Computed values

crystal & symmetry & case & functional & result \\
\hline
YTiZr6 & P-6m2 & on the lattice of ScTiZr6 & PBEsol & D(E) averaged from about 0.2 eV below to about 0.2 eV above E_F 0.767 states/eV per atom \\
Ti4RuPt & P4/mmm, no. 123 & - & MACE-MPA-0 (machine-learned potential) & single-crystal elastic constant C44 75.01 GPa; Poisson's ratio ν_H in the Hill approximation 0.330; isotropic aggregate V_P 5.621 km s⁻¹; transverse sound velocity v_t of the polycrystalline aggregate 2.832 km s⁻¹; Θ_D (elastic) 378.3 K \\